First-principles data

TiCoPtCu (Pmmm)
functional: GGA-PBE
lowest optical phonon at the zone centre (negative if imaginary): 117.5 cm⁻¹

rhombohedral LaYAl₂O₆ (R32), +1.2% uniaxial strain along [11-20]
functional: r2SCAN+D3(BJ)
remark: doubtful: the cells may differ in a second way, such as a distortion that only some of them made, so their differences needn't come from the stated change
lowest optical phonon at the zone centre (negative if imaginary): -83.93 cm⁻¹
mean electronic relative permittivity: 4.158

orthorhombic ordered Zr₀.₂₅Ti₁.₇₅N (Amm2), -3% uniaxial strain along [001], other dimensions held
functional: PET-MAD-S 1.6 (machine-learned potential)
lowest optical phonon at the zone centre (negative if imaginary): 121.6 cm⁻¹

rhombohedral ScBi₂FeO₆ (R3)
functional: PET-OMat-S (machine-learned potential)
remark: not the ground state
lowest optical phonon at the zone centre (negative if imaginary): 82.08 cm⁻¹